## KNa2B3O6 [P21/c]
r2SCAN results
static permittivity: 7.0

## Li2CaSiO4 [Pmc21]
r2SCAN results
static permittivity: 10.0

## orthorhombic RbKPdTe2 [Pmmn]
r²SCAN+rVV10 results
static permittivity: 9.8

## cubic NaLi2Sb [F-43m]
r2SCAN results
static permittivity: 38.8

## rhombohedral Na3LuF6 [R3]
r²SCAN+rVV10 results
static permittivity: 5.0

## Pb3O4 [P42/mbc]
r2SCAN results
static permittivity: 15.6
measured: static permittivity 17.8

## tetragonal potassium orthovanadate [I-42m]
r2SCAN results
static permittivity: 5.9

## monoclinic tungsten dioxydibromide [Cc]
r²SCAN+rVV10 results
static permittivity: 10.5

## rhombohedral sodium lanthanum oxide [R-3m]
r²SCAN+rVV10 results
static permittivity: 18.9

## tetragonal thorium nitride bromide [P4/nmm]
r²SCAN+rVV10 results
static permittivity: 19.9

## orthorhombic K2CuP [Cmcm]
r²SCAN+rVV10 results
static permittivity: 9.9

## marcasite-type ruthenium diarsenide [Pnnm]
r2SCAN results
static permittivity: 31.7

## RbLaO2 [R-3m]
r2SCAN results
static permittivity: 19.4

## monoclinic CsSb(OH)4 [C2]
HSE06 results
static permittivity: 7.8

## Os2Ge3 [Pbcn]
r²SCAN+rVV10 results
static permittivity: 58.3

## orthorhombic TlAgTe [Pnma]
r2SCAN results
static permittivity: 41.6